Compound; Symmetry; System; Theory; Result
MgZn2Te3; No. 9; -; r2SCAN+rVV10; r2SCAN Boltzmann-transport lattice thermal conductivity κ_l along the best-conducting direction at 300 K 12.63 W/(m K)
wurtzite cadmium sulfide; No. 186; -; r2SCAN meta-GGA; r2SCAN Boltzmann-transport lattice thermal conductivity κ_l along the best-conducting direction at 300 K 14.09 W/(m K)
zinc blende gallium phosphide; -; -; r2SCAN meta-GGA; "r2SCAN Boltzmann-transport lattice thermal conductivity κ_l along the best-conducting direction at 300 K 102.30 W/(m K); increase in κ_L from natural abundance to isotopically pure at 300 K in r2SCAN 10.72 %"
magnesium indium sulfide (MgIn2S4); No. 91; temperature: 300; r2SCAN+rVV10; "r2SCAN Boltzmann-transport lattice thermal conductivity κ_l along the best-conducting direction at 300 K 6.19 W/(m K); isotropic average of the lattice thermal conductivity tensor at 300 K without isotopic disorder (phonon Boltzmann equation, r2SCAN meta-GGA) 5.65 W/(m K); four-phonon contribution to the total scattering rate of heat-carrying phonons at 300 K (dispersion-corrected r2SCAN) 6.43 %; r2SCAN BTE mean free path Λ_50 at 50% thermal conductivity accumulation at 300 K 203.7 nm; BTE-calculated LTC along the a axis at 300 K using r2SCAN 5.37 W/(m K); r2SCAN lattice thermal conductivity κ_L in the b direction at 300 K from the phonon Boltzmann equation 5.37 W/(m K)"
SrLa2O4; No. 227; -; r2SCAN meta-GGA; r2SCAN Boltzmann-transport lattice thermal conductivity κ_l along the best-conducting direction at 300 K 7.95 W/(m K)
SrTiGeO5; No. 14; -; r2SCAN meta-GGA; r2SCAN Boltzmann-transport lattice thermal conductivity κ_l along the best-conducting direction at 300 K 5.02 W/(m K)
Zn3BeSe4; No. 121; temperature: 300; r2SCAN meta-GGA; "r2SCAN Boltzmann-transport lattice thermal conductivity κ_l along the best-conducting direction at 300 K 15.45 W/(m K); isotropic average of the lattice thermal conductivity tensor at 300 K without isotopic disorder (phonon Boltzmann equation, r2SCAN meta-GGA) 16.19 W/(m K); 4ph scattering rate Γ_4ph normalised by the total rate for heat-carrying modes at 300 K (BTE with r2SCAN force constants) 13.0 %; r2SCAN BTE mean free path Λ_50 at 50% thermal conductivity accumulation at 300 K 157.5 nm; BTE-calculated LTC along the a axis at 300 K using r2SCAN 15.45 W/(m K); r2SCAN lattice thermal conductivity κ_L in the b direction at 300 K from the phonon Boltzmann equation 15.45 W/(m K)"
Ti2SnO6; No. 162; -; r2SCAN meta-GGA; r2SCAN Boltzmann-transport lattice thermal conductivity κ_l along the best-conducting direction at 300 K 7.89 W/(m K)